Calculated properties

| Compound | System | Theory | Remark | Distance between the projectile and the closest atom at time 1.3 fs [Å] | Distance between the projectile and the closest atom at time 12.2 fs [Å] | Distance between the projectile and the closest atom at time 23.1 fs [Å] | Distance between the projectile and the closest atom at time 36.7 fs [Å] | Distance between the projectile and the closest atom at time 38.6 fs [Å] | Distance between the projectile and the closest atom at time 78.2 fs [Å] |
|---|---|---|---|---|---|---|---|---|---|
| free sheet of graphene | one impact of a neutral 5 eV Cl atom, incident along the normal, aimed at a point 0.1 Å from the highest C atom, on a line that passes 0.10 Å from C at the top and 1.36 Å from C at the top, slab at 0 K, depths below the host's highest atom, negative above it | r2SCAN molecular dynamics | one trajectory, not a mean | 3.43 | 2.79 | 2.14 | 1.48 | 1.49 | 3.18 |